First-principles data

crystal & symmetry & theory & result \\
\hline
K$_2$PuBr$_6$ & #12 & r2SCAN+U & electrons per atom (filled shells, K 3p) 6.0; band centre from the valence band top (filled shells, K 3p) -12.18 eV; electrons per atom (filled shells, Pu 6d) 2.3; electrons per atom (filled shells, Pu 5f) 4.9; band centre from the valence band top (filled shells, Pu 5f) -1.61 eV; electrons per atom (filled shells, Br 4p) 5.4 \\
C16H12NiO12 & P-1 & r2SCAN+rVV10 & electrons per atom (filled shells, Ni 3d) 8.2; band centre from the valence band top (filled shells, Ni 3d) -0.98 eV; electrons per atom (filled shells, H 1s) 0.5; band centre from the valence band top (filled shells, H 1s) -7.07 eV; electrons per atom (filled shells, C 2p) 2.3; band centre from the valence band top (filled shells, C 2p) -5.71 eV \\
NiPt$_4$Cu & #123 & DFT-r2SCAN & electrons per atom (filled shells, Ni 3d) 8.7; band centre from the Fermi level (filled shells, Ni 3d) -2.29 eV; electrons per atom (filled shells, Pt 5d) 9.0; band centre from the Fermi level (filled shells, Pt 5d) -3.31 eV; electrons per atom (filled shells, Cu 3d) 9.7; band centre from the Fermi level (filled shells, Cu 3d) -2.40 eV \\
Rb$_3$YAc$_2$Se$_6$ & #12 & r2SCAN+rVV10 & electrons per atom (filled shells, Rb 4p) 6.0; band centre from the valence band top (filled shells, Rb 4p) -10.10 eV; electrons per atom (filled shells, Y 4d) 1.7; electrons per atom (filled shells, Ac 6d) 1.8; electrons per atom (filled shells, Ac 5f) 0.5; band centre from the valence band top (filled shells, Ac 5f) -1.98 eV \\
TlAcMnSe3 & P21/m & r2SCAN+rVV10 & electrons per atom (filled shells, Tl 6s) 1.9; band centre from the valence band top (filled shells, Tl 6s) -4.20 eV; electrons per atom (filled shells, Tl 6p) 0.9; electrons per atom (filled shells, Mn 3d) 5.4; band centre from the valence band top (filled shells, Mn 3d) -2.79 eV; electrons per atom (filled shells, Ac 6d) 1.8 \\
BaLaAlO$_4$ & #19 & DFT-r2SCAN & electrons per atom (filled shells, Al 3p) 0.7; band centre from the valence band top (filled shells, Al 3p) -2.45 eV; electrons per atom (filled shells, O 2p) 5.1; band centre from the valence band top (filled shells, O 2p) -1.43 eV \\
Sb$_3$O$_2$S$_3$ & #139 & r2SCAN+rVV10 & electrons per atom (filled shells, Sb 5s) 1.8; band centre from the Fermi level (filled shells, Sb 5s) -8.56 eV; electrons per atom (filled shells, Sb 5p) 1.7; band centre from the Fermi level (filled shells, Sb 5p) -5.19 eV; electrons per atom (filled shells, O 2p) 4.9; band centre from the Fermi level (filled shells, O 2p) -5.44 eV \\
PtC$_{10}$N$_2$H$_8$Cl$_4$ & #2 & r2SCAN+rVV10 & electrons per atom (filled shells, N 2p) 3.5; band centre from the valence band top (filled shells, N 2p) -6.10 eV; electrons per atom (filled shells, H 1s) 0.7; band centre from the valence band top (filled shells, H 1s) -6.58 eV; electrons per atom (filled shells, Pt 5d) 8.5; band centre from the valence band top (filled shells, Pt 5d) -1.68 eV \\